DFT results

Crystal & Symmetry & Case & Functional & Result \\
\hline
monoclinic Tl4Pt2S2TeSe & Cm, #8 & in the Cs4Pt2S2TeSe lattice & r²SCAN & frequency of the lowest Γ-point optical mode (negative values denote imaginary frequencies) 13.36 cm⁻¹ \\
trigonal GaB2P2Sb & P3m1, #156 & at a pressure of 20 GPa & PBEsol & frequency of the lowest Γ-point optical mode (negative values denote imaginary frequencies) 69.66 cm⁻¹ \\
Y2CuGa & P4/mmm & - & PBEsol & frequency of the lowest Γ-point optical mode (negative values denote imaginary frequencies) 103.5 cm⁻¹; ρab (phonon-limited, 300 K) 49.88 uOhm cm; phonon resistivity ρph parallel to c at T = 300 K 40.14 uOhm cm; dimensionless electron–phonon coupling λel-ph 0.470; electron mean free path (EMFP) at 300 K 3.696 nm \\
rhombohedral InGeTe2 & R-3m, #166 & -1% axial strain in the [1-100] direction & PET-OMat-S (machine-learned potential) & frequency of the lowest Γ-point optical mode (negative values denote imaginary frequencies) 50.22 cm⁻¹ \\
rhombohedral AgAl4 & R-3m, #166 & in the CoAl4 lattice & r²SCAN & frequency of the lowest Γ-point optical mode (negative values denote imaginary frequencies) 92.19 cm⁻¹ \\
TiWZn4 & P4/mmm & - & HSE06 & frequency of the lowest Γ-point optical mode (negative values denote imaginary frequencies) 69.72 cm⁻¹ \\
CsCl-type RhIn & Pm-3m & -2% biaxial strain in the (001) plane & PBEsol & frequency of the lowest Γ-point optical mode (negative values denote imaginary frequencies) 173.1 cm⁻¹ \\
Zr3Pt2 & P-3m1 & - & PBEsol & frequency of the lowest Γ-point optical mode (negative values denote imaginary frequencies) 55.54 cm⁻¹ \\
orthorhombic MgPdZn & Amm2, #38 & - & PBEsol & frequency of the lowest Γ-point optical mode (negative values denote imaginary frequencies) 90.38 cm⁻¹; dimensionless electron–phonon coupling λel-ph 0.250; electron mean free path (EMFP) at 300 K 16.64 nm \\
rhombohedral Ba2SeTe & R-3m, #166 & - & PBEsol & frequency of the lowest Γ-point optical mode (negative values denote imaginary frequencies) 72.33 cm⁻¹ \\
rhombohedral CO2 & R-3c, #167 & at a pressure of 2 GPa & r²SCAN+D3(BJ) & frequency of the lowest Γ-point optical mode (negative values denote imaginary frequencies) 43.17 cm⁻¹ \\
La5YAu4Zn2 & I4mm & - & PBEsol & frequency of the lowest Γ-point optical mode (negative values denote imaginary frequencies) 26.12 cm⁻¹ \\
orthorhombic CaSn2 & Cmcm, #63 & - & PBEsol & frequency of the lowest Γ-point optical mode (negative values denote imaginary frequencies) 42.85 cm⁻¹ \\
monoclinic CdHgSeTe & Pm, #6 & +1.6% axial strain in the [001] direction & r²SCAN & frequency of the lowest Γ-point optical mode (negative values denote imaginary frequencies) 19.44 cm⁻¹ \\
Ga4PAsSb2 & Pmm2 & - & PBEsol & frequency of the lowest Γ-point optical mode (negative values denote imaginary frequencies) 53.48 cm⁻¹ \\
FePbF6 & Fm-3m & - & r²SCAN & frequency of the lowest Γ-point optical mode (negative values denote imaginary frequencies) -29.09 cm⁻¹ \\